RuO2/o-Hf0.5Zr0.5O2/RuO2 stack in short circuit ((001)-oriented Pca2_1 film, O-terminated (100) electrodes), 8 cation planes thick, ordered alloy, rutile RuO2 strained to fit the film, abrupt single-domain model, polarization counted from cubic fluorite, with 1 O added for each outermost cation at its top interface, polarized toward the top interface, at the interface that the polarization points toward by r2SCAN+rVV10 (remark: not checked against measurements; the film reconstructed here) → areal density of O-O bonds 1.3 per nm², shortest length of O-O bonds 1.42 Å, mean length of O-O bonds 1.42 Å